Compound & Case & Functional & Net spin on all the C atoms [electrons] & Net spin on all the Ru atoms [electrons] & Net spin on all the Si atoms [electrons] \\
\hline
3C-SiC & Ru on the Si site, 3C polytype, charge +1, spin 1/2, about D2d symmetry & DD-PBE0 on HSE06 geometries & 0.18 & 0.67 & 0.15 \\